- clean (110) surface of InP, etch step CH2F2(g) → CH2F (on 1 P) + F (on 1 In) (CH2F2 breaking its C-F bond), surface area of 1.47 nm² per cell: r2SCAN+rVV10 TS Bader partial charge on the reacting In atom 1.11 e, TS Bader partial charge on the reacting P atom -0.83 e, TS Bader partial charge on the reacting C atom 0.86 e, TS Bader partial charge on the reacting F atom -0.68 e